DFT results

Q: What does transition-state theory on HSE06-D3(BJ)//r²SCAN+rVV10 give for the reaction O-H* + Hf(OiPr)4 → O-Hf(OiPr)3* + iPrOH (Hf(OiPr)4 = tetraisopropoxohafnium) at a full inhibitor layer of (dimethylamino)trimethylsilane (bound by SiMe3(NMe2) + H* → SiC3H9* + C2H7N; 2.8 per nm²), less one molecule per cell, on amorphous SiO2 film surface with an areal OH density of 4.1/nm² (1.45 nm² cell, gas at 10 Pa) (remark: not checked against measurements; crowded by its periodic images; from a constrained structure, not a true saddle; one patch of a glass that a learned potential made; the slab has a lower form; with estimated vibrations)?
A: The Arrhenius activation energy of the surface reaction starting from the adsorbed state at 250 °C is 0.19 eV and the log10[k(250 °C)/s⁻¹] for the adsorbed precursor state reacting is 9.0.